First-principles data

Within r2SCAN with spin–orbit coupling, Fe3Pt4Ag (P4/mmm) is found to have a magnetocrystalline anisotropy coefficient of 4.87 MJ/m³, a magnetocrystalline anisotropy energy of 1.2 meV per magnetic atom, a μ₀H_a of 11 T, a magnetic hardness parameter of 2.23, an upper limit of the energy product of 244 kJ/m³ and a spin magnetization of 1.11 T.
Within r2SCAN with spin–orbit coupling, Sc2FeIn8 (P4/mmm) is found to have a magnetocrystalline anisotropy coefficient of -0.52 MJ/m³ and a magnetocrystalline anisotropy energy of -0.78 meV per magnetic atom.
Within r2SCAN with spin–orbit coupling, Sr2MnAsO6 (#87) is found to have a magnetocrystalline anisotropy coefficient of 0.87 MJ/m³, a magnetocrystalline anisotropy energy of 0.62 meV per magnetic atom, a μ₀H_a of 5.4 T, a magnetic hardness parameter of 2.57, an upper limit of the energy product of 33 kJ/m³ and a spin magnetization of 0.41 T.
Within r2SCAN with spin–orbit coupling, SrCa3Ni8 (#160) is found to have a magnetocrystalline anisotropy coefficient of 0.0090 MJ/m³, a magnetocrystalline anisotropy energy of 0.0013 meV per magnetic atom and a spin magnetization of 0.09 T.